[r²SCAN+rVV10] Zr2Ag3 [P4/nmm], (111) surface: E_surf = 1.77 J/m²
[r²SCAN+rVV10] CoNiSb6 [C2/m], (10-1) surface, no spin: E_surf = 0.85 J/m²
[r²SCAN+rVV10] Cu16Cd7Sn8WTe16S16 [Cm], (11-1) surface (remark: perhaps lowered by a distortion): E_surf = 0.49 J/m²
[r²SCAN+rVV10] CdGa2SnAs4 [I-42m], (100) surface: E_surf = 0.85 J/m²
[r²SCAN] NaSrSb [Pnma], (011) surface: E_surf = 0.58 J/m²
[GGA-PBEsol] Ni5B2 [C2/c], (111) surface, no spin: E_surf = 2.63 J/m²
[r²SCAN] Be8Sn8SbAs12P3(011) surface [C2]: E_surf = 0.86 J/m²
[r²SCAN+rVV10] KTlGeTe5(110) surface [I4/mcm]: E_surf = 0.30 J/m²